DFT results

With GGA-PBEsol, we obtain for Fe4Co4N (I4/mmm) a D(E) averaged from about 0.2 eV below to about 0.2 eV above EF of 1.018 states/eV per atom, a spin polarization around the Fermi energy of -53.44 % and a maximum atom-resolved spin moment of 2.427 μB.

With DD-r²SCANH+SOC, we obtain for Pb2CdS2Se (Imm2) (+2.25% shear strain between [001] and [100]) a calculated direct gap Eg,dir of 1.074 eV.

With MACE-MPA-0 (machine-learned potential), we obtain for CuRuFeAl (F-43m) a lowest zone-centre optic mode frequency (negative when imaginary) of 149.0 cm^-1.

Calculations on VPt7 (Fm-3m) with GGA-PBEsol yield a bulk modulus B of 279 GPa.

Calculations on ZnHg2S2Se (Cmc21) with Stillinger-Weber (force field) (remark: without LO-TO splitting) yield a maximum zone-center phonon frequency (no LO-TO splitting) of 416 cm^-1.

With HSE, we obtain for YTaGe (P4/nmm) a formation energy from the elements of -0.7 eV per atom.

Calculations on Ag5Cu3 (P4/mmm) with SOGGA11 yield a calculated VBM–CBM gap of 0.0 eV.

With HSE, we obtain for MnCo2Al3 (P4/mmm) (remark: doubtful) a formation energy from the elements of -0.4 eV per atom.